Task: estimate the r²SCAN+rVV10 result for the band of the Si-O stretch of O bonded to Hf and Si (one mode per cell) at the reacting site after the step O-H* + O-Hf(OMe)3* → (O)2Hf(OMe)2* + MeOH (earlier: Hf(OMe)4 monomer binds at O-H and loses OMe as MeOH) on amorphous SiO2 with 4.1 OH per nm² (1.5 nm² cell) (remark: such values missed their lab check in r2SCAN+rVV10; one small patch, and a learned potential made the glass; the product may have lower forms).
Answer: vibrational frequency in the harmonic approximation 1035 cm⁻¹ and harmonic wavenumber after deuteration (H → D) 1037 cm⁻¹